LAK with a full core hole on r²SCAN geometries predicts that an O atom (neighbours Ga at 1.86 Å (which has 4 O), Ga at 1.90 Å (4 O), Zn at 2.08 Å (4 O), Zn at 2.11 Å (4 O)) in a-Ga-Zn-O (cation ratio Ga:Zn = 2:1) (quenched structure 2, no defects, broadening of 1 eV, energy axis shifted so the ZnO peak matches experiment) (remark: such values missed their lab check; a learned potential made the glass) has an O K-edge onset energy (σ = 0.25 Mb) of 532.90 eV, an E_centroid (O K-edge XAS, 528–548 eV) of 538.87 eV, an oxygen K-edge absorption peak energy (1st of 3 peaks) of 534.4 eV, an energy of the 2nd of 3 peaks in the O K-edge XANES of 536.9 eV and a hν at O K-edge XAS peak 3 of 3 of 545.4 eV.